| formula | symmetry | method | ε∞ | ε_ionic | optical refractive index | birefringence δ | below-gap reflectance | optical polarizability [Å³ per formula unit] |
|---|---|---|---|---|---|---|---|---|
| RbTi2(PO4)3 | R-3c | r²SCAN | 3.63 | 11.1 | 1.90 | 0.044 | 0.097 | 26.4 |